formula & space group & system & functional & remark & result \\
\hline
PaIr3 & P4/mmm & with +2.4% equibiaxial strain applied parallel to (001) & AM05 & - & average DOS within approximately ±0.4 eV of the Fermi level 0.563 states/eV per atom \\
Sn2SiGe3 & P3m1 & - & PBEsol & - & average DOS within approximately ±0.4 eV of the Fermi level 0.088 states/eV per atom \\
YLuN2 & P4/mmm & (110) surface, 9.5 Å film & HSE06 & - & ionization energy 3.71 eV \\
InGaN2(11-20) & P3m1 & d_slab = 8.4 Å & PBEsol & - & E_surf 1.38 J m⁻² \\
PtPdSi & P31m & neutral vacant palladium site, calculated in a cell of 27 atoms & r²SCAN & - & average DOS within approximately ±0.4 eV of the Fermi level 0.203 states/eV per atom \\
TaNbP2 & Imm2 & neutral P vacancy (next to 2 Nb and 4 Ta), 36-atom cell, from the pure elements & PBE & doubtful & formation energy E_f 4.08 eV \\
Ga3AsSb2 & P3m1 & neutral vacant antimony site (site 1 of 2), calculated in a cell of 24 atoms & RPBE & doubtful & average DOS within approximately ±0.4 eV of the Fermi level 0.160 states/eV per atom \\
CoAg(11-20) & R-3m & d_slab = 5.4 Å & revPBE & doubtful: it includes the strain energy of another functional's geometry & E_surf 1.21 J m⁻² \\
InGa5N6 & P3m1 & substitutional oxygen impurity at the nitrogen site (site 1 of 6), 1 out of 18 & MACE-MPA-0 (machine-learned potential) & - & substitution energy -2.01 eV \\
WCrGe2Si2(010) & Amm2 & d_slab = 9.1 Å & PBE & doubtful & E_surf 1.80 J m⁻² \\
BeGePAs & R3m & neutral Be-on-Ge antisite, 28-atom cell, from the pure elements & MACE-MPA-0 (machine-learned potential) & - & formation energy E_f -0.03 eV \\
Ge3Si3N8 & Pm & substitutional aluminum impurity at the silicon site (site 2 of 3), 1 out of 6 & PBE & doubtful: the moment doesn't fit the electron count, so bands are partly filled on this k-mesh & net μ_spin per cell 0.629 μB; largest on-site spin moment 0.239 μB \\
Ti2SSe3 & P3m1 & - & LDA & - & average DOS within approximately ±0.4 eV of the Fermi level 0.317 states/eV per atom \\
ThSbTe & P4/nmm & substitutional lanthanum impurity at the thorium site, 1 out of 8 & r2SCAN+D3(BJ)-ATM & - & average DOS within approximately ±0.4 eV of the Fermi level 0.380 states/eV per atom \\
marcasite-type CuSe2(010) & - & d_slab = 12.5 Å & PBE+D3(BJ) & - & work function φ 5.11 eV \\
SnGeSi3 & R3m & Sb substituting for Si (site 2 of 6), 1 in 18 & PBEsol & doubtful: it relaxed to a cell whose proportions differ from the given one's by over 8% & average DOS within approximately ±0.4 eV of the Fermi level 0.141 states/eV per atom \\